DFT results

Within GGA-PBEsol, the Ga(Zn) defect (site 2 of 3) in Sr₂Au₃Zn₄Al (C222, #21) (1-in-12 replacement) is found to have an electronic density of states near the Fermi level (within about 0.4 eV) of 0.445 states/eV per atom.